When a (112̄0)-oriented Zn₂SSe surface in R3m (3.9-Å-thick slab) is calculated with DFT-PBEsol, the VBM depth below vacuum is 5.93 eV.
We ran DFT-PBE on a (112̄0)-oriented Al₂NP surface in P3m1 (7.0-Å-thick slab) and found that its VBM depth below vacuum is 5.32 eV.
We ran DFT-PBEsol on a (112̄0)-oriented MgZnO₂ surface in P3m1 (6.5-Å-thick slab) and found that its VBM depth below vacuum is 5.81 eV.
When a (110)-oriented rock salt AlN surface (21.5-Å-thick slab) is calculated with BLYP, the VBM depth below vacuum is 4.34 eV. Experiment gives AlN (P63mc) an ionisation energy of 9.5 eV (air-exposed epitaxial film, unchanged after sputter and anneal, synchrotron ARUPS).
We ran DFT-PBEsol on a (112̄0)-oriented In₂AlSb₃ surface in P3m1 (4.5-Å-thick slab) and found that its VBM depth below vacuum is 4.92 eV.
When a sheet of NaNbCl6 in P21/c (2 layers) is calculated with PBE+D3(BJ), the VBM depth below vacuum is 7.64 eV.
When a (100)-oriented In₂GaP₃ surface in I4̄m2 (4.0-Å-thick slab) is calculated with PBEsol+D3(BJ), the VBM depth below vacuum is 5.23 eV.
When a (010)-oriented Al₄PAsSb₂ surface in Cm (6.2-Å-thick slab) is calculated with DFT-HSE06 (remark: doubtful: the step to a band edge, which was taken from another method's bands, may not hold here), the VBM depth below vacuum is 5.54 eV.
We ran DFT-PBEsol on a (112̄0)-oriented Ga₂NAs surface in P3m1 (7.1-Å-thick slab) and found that its VBM depth below vacuum is 4.98 eV.
When a (100)-oriented ScInN₂ surface in C2/m (6.9-Å-thick slab) is calculated with DFT-PBEsol, the VBM depth below vacuum is 4.13 eV.
When the (10-10) surface of LiI in P63mc (7.9 Å film) is calculated with PBE+D2, the VBM depth below vacuum is 6.59 eV. When LiI (Fm-3m) is measured, the ionisation energy is 7.3 eV (photoemission threshold).
When a (112̄0)-oriented ScInAlN₃ surface in P3m1 (7.9-Å-thick slab) is calculated with DFT-PBE, the VBM depth below vacuum is 4.08 eV.